DFT results

When trigonal Cd7HgS6Se2 in P3m1 is calculated with SevenNet-0 (machine-learned potential), the elastic constant C44 is 11.45 GPa, the Poisson's ratio (Hill average) is 0.375, the longitudinal speed of sound in a polycrystal is 3.602 km/s, the transverse speed of sound in a polycrystal is 1.611 km/s and the elastic Debye temperature is 179.8 K.